{"formula": "N2H4 adsorbed on bare Cu(111)", "case": "coverage 1.14 per nm², intact", "xc": "RPBE", "shortest adsorbate–surface N–Cu distance [Å]": 2.31}